Formula  Space group  Case  Theory  Electronic DOS in a window of about ±0.4 eV centered on the Fermi energy [states/eV per atom]
TaNb2Mn3Co3Ga3  Imm2  -  DFT (LDA)  0.612
Nb6CN5  Amm2  -  optB88-vdW  0.135
Bi3Y3La3Te2Se  No. 8  at a pressure of 2 GPa  r2SCAN+SOC  0.455
CaIn2Ge2  C2/m  -  DFT-r2SCAN  0.118